orthorhombic Al2 Si4 Ti3 (space group Imm2, orthorhombic); DFT (r2SCAN); calculated density 3.89 g/cm3; energy above the convex hull of competing phases 24 meV/atom; cohesive energy E$_c$ 4.97 eV/atom; density of states at the Fermi energy 0.48 per eV per atom